First-principles data

With r²SCAN, we obtain for Ag<sub>2</sub>Pt<sub>2</sub>Ti<sub>2</sub>O<sub>9</sub> in P-3c1 an enthalpy of formation of -1.56 eV per atom.